Calculated properties

* OCH$_3$-terminated α-cristobalite SiO$_2$(101) (4.9 OCH$_3$/nm²), A = 1.63 nm² per cell: HSE06-D3(BJ)//r2SCAN+rVV10 slab highest occupied molecular orbital (HOMO) energy, E − E$_{vac}$ -7.58 eV, conduction-band edge of the slab with respect to the vacuum level -0.55 eV